{"formula": "low quartz (silica)", "case": "substitutional aluminum impurity at the silicon site next to a substitutional tin impurity at the silicon site, charge state 0, C1 symmetry", "xc": "RPBE at r²SCAN's lattice", "mean distance from Al to 3 O neighbours (for the defect's Al) [Å]": 1.737}